First-principles data

According to harmonic transition-state theory on r2SCAN+rVV10//rev-vdW-DF2, the bond scission (CH$_3$)$_3$CNH$_2$(a) → CH$_3$C(CH$_2$)(CH$_3$)NH$_2$(a) + H(a) on Ru(0001) with an ethylbenzene adlayer of 1.3 molecules/nm² (1.59 nm² cell, PhEt: ethylbenzene) (remark: the same calculation in rev-vdW-DF2 missed its lab check on clean surfaces' barriers; any barrier to entering the layer is left out; may be too fast, as any rise to the separated fragments isn't counted) has a log10 of the reactive uptake coefficient at 300 °C, excluding site blocking by the layer of 0.0.
According to harmonic transition-state theory on r2SCAN+rVV10//rev-vdW-DF2, dissociation of adsorbed Ir(hfac)(CO)$_2$ into adsorbed Ir(CF$_3$C(O)CC(CF$_3$)O)(CO)$_2$ and adsorbed H on Ir(211) carrying 7.7 preadsorbed CO per nm² (1.82 nm² cell, hfac: hexafluoroacetylacetonate) (remark: the same calculation in rev-vdW-DF2 missed its lab check on clean surfaces' barriers; may be too fast, as any rise to the separated fragments isn't counted) has a log10 of the reactive uptake coefficient at 300 °C, excluding site blocking by the layer of 0.0.
At the harmonic transition-state theory on RPBE//rev-vdW-DF2 level, the reaction MoO2Cl2* → MoOCl2* + O* on Mo(321) precovered with 5.4 Si per nm² (1.11 nm² cell) (remark: may be too fast, as any rise to the separated fragments isn't counted) shows a log10 of the probability of reaction per surface impingement from the gas at 300 °C of 0.0.
At the harmonic transition-state theory on optB88-vdW//rev-vdW-DF2 level, the reaction MoH2Cp2* → MoH2(cyclo[CCHCHCHCH])(Cp)* + H* on Si-terminated tetragonal MoSi2(112) precovered with 4.8 I per nm² (lateral cell area: 1.65 nm²) (remark: the same calculation in rev-vdW-DF2 missed its lab check on clean surfaces' barriers; the surface itself rearranges; the layer rearranges into a higher form than its reference, and a lower one may exist; any barrier to entering the layer is left out; may be too fast, as any rise to the separated fragments isn't counted) shows a log10 of the reactive uptake coefficient at 300 °C, excluding site blocking by the layer of -5.8.